| Compound | Theory | Remark | log10 k_des (s⁻¹) at 200 °C | log10 k_des (s⁻¹) at 300 °C | log10 k_des (s⁻¹) at 400 °C |
|---|---|---|---|---|---|
| SiH3CH3 adsorbed on Si-terminated C49-TiSi2(021) (axes a < c < b) | detailed balance with unit sticking on r²SCAN+rVV10//rev-vdW-DF2 | the same calculation in rev-vdW-DF2 missed its lab check on binding energies | 12.5 | 13.0 | 13.2 |